| Compound | System | Theory | Remark | Result |
|---|---|---|---|---|
| loss of one H atom from adsorbed CH₃NCH₂ to the surface, forming CH₂NCH₂* and H*, on Si-terminated NiSi₂(111) | - | harmonic transition-state theory on r²SCAN+rVV10//rev-vdW-DF2 | the same calculation in rev-vdW-DF2 missed its lab check on barriers | log₁₀ of the forward rate constant k_f (s⁻¹) at 200 °C 5.1; log₁₀ of the forward rate constant k_f (s⁻¹) at 300 °C 6.3; log₁₀ of the forward rate constant k_f (s⁻¹) at 400 °C 7.2; common logarithm of the rate constant of the back reaction in s⁻¹ per site, at 300 °C and unit coverages 6.5; log10 of the reactive sticking probability at 300 °C 0.0 |
| dissociation of adsorbed AlH₂(N(CH₃)₃) into adsorbed AlH₂ and adsorbed N(CH₃)₃ on Ir(111) | - | harmonic transition-state theory on RPBE//rev-vdW-DF2 | - | log₁₀ of the forward rate constant k_f (s⁻¹) at 200 °C -1.8; log₁₀ of the forward rate constant k_f (s⁻¹) at 300 °C 0.9; log₁₀ of the forward rate constant k_f (s⁻¹) at 400 °C 2.8 |
| *TaBr₂ + *H → *TaBr + *HBr step over N-terminated ε-phase TaN(101̄1) | - | harmonic transition-state theory on RPBE//rev-vdW-DF2 | only an estimate, as no saddle converged | log10 of the forward rate constant in site⁻¹ s⁻¹ at 200 °C and unit coverages -17.3; log10 of the forward rate constant in site⁻¹ s⁻¹ at 300 °C and unit coverages -11.8; log10 of the forward rate constant in site⁻¹ s⁻¹ at 400 °C and unit coverages -7.9; common logarithm of the rate constant of the back reaction in s⁻¹ per site, at 300 °C and unit coverages 6.9 |
| the reaction cyclo[C(CH2CH3)CH2CH2CHCHCH]* → cyclo[C(CH2CH3)CH2CHCHCHCH]* + H* on Mo(321) | - | harmonic transition-state theory on RPBE//rev-vdW-DF2 | - | log₁₀ of the forward rate constant k_f (s⁻¹) at 200 °C 8.2; log₁₀ of the forward rate constant k_f (s⁻¹) at 300 °C 9.1; log₁₀ of the forward rate constant k_f (s⁻¹) at 400 °C 9.7; common logarithm of the rate constant of the back reaction in s⁻¹ per site, at 300 °C and unit coverages 3.1; log10 of the reactive sticking probability at 300 °C -0.1 |
| the reaction HCN* → CN* + H* on Co/Si-terminated CoSi(100) | - | harmonic transition-state theory on RPBE//rev-vdW-DF2 | - | log₁₀ of the forward rate constant k_f (s⁻¹) at 200 °C 7.4; log₁₀ of the forward rate constant k_f (s⁻¹) at 300 °C 8.4; log₁₀ of the forward rate constant k_f (s⁻¹) at 400 °C 9.1; common logarithm of the rate constant of the back reaction in s⁻¹ per site, at 300 °C and unit coverages 8.4; log10 of the reactive sticking probability at 300 °C -2.7 |
| reaction Al(N(CH3)2)2(iPr-amd)* → Al(N(CH3)2)2* + iPr-amd* on Al/Ni-terminated NiAl(110) | iPr-amd: N,N'-diisopropylacetamidinate | harmonic transition-state theory on rev-vdW-DF2 | this method missed its lab check on barriers; the barrier may be too low, as DFT didn't follow the whole path | log₁₀ of the forward rate constant k_f (s⁻¹) at 200 °C 6.0; log₁₀ of the forward rate constant k_f (s⁻¹) at 300 °C 7.1; log₁₀ of the forward rate constant k_f (s⁻¹) at 400 °C 7.8; common logarithm of the rate constant of the back reaction in s⁻¹ per site, at 300 °C and unit coverages 5.1; log10 of the reactive sticking probability at 300 °C 0.0 |
| reaction Ru(dmbd)(CO)3* → Ru(dmbd)(CO)2* + CO* on Ru(0001) precovered with 7.5 NH per nm² | 1.59 nm² cell, dmbd: 2,3-dimethylbutadiene | harmonic transition-state theory on optB88-vdW//rev-vdW-DF2 | the same calculation in rev-vdW-DF2 missed its lab check on clean surfaces' barriers; may be too fast, as any rise to the separated fragments isn't counted | log₁₀ of the forward rate constant k_f (s⁻¹) at 200 °C 12.3; log₁₀ of the forward rate constant k_f (s⁻¹) at 300 °C 12.6; log₁₀ of the forward rate constant k_f (s⁻¹) at 400 °C 12.8; log10 of the probability of reaction per impinging gas molecule at 300 °C, provided the layer does not block it 0.0 |
| the reaction Co(acac)* + O* → Co* + CH3C(O)2CHC(CH3)O* on Co(0001) | acac: acetylacetonate | harmonic transition-state theory on rev-vdW-DF2 | this method missed its lab check on barriers; only an estimate, as no saddle converged | log10 of the forward rate constant in site⁻¹ s⁻¹ at 200 °C and unit coverages -2.4; log10 of the forward rate constant in site⁻¹ s⁻¹ at 300 °C and unit coverages 0.2; log10 of the forward rate constant in site⁻¹ s⁻¹ at 400 °C and unit coverages 2.0; common logarithm of the rate constant of the back reaction in s⁻¹ per site, at 300 °C and unit coverages 9.4 |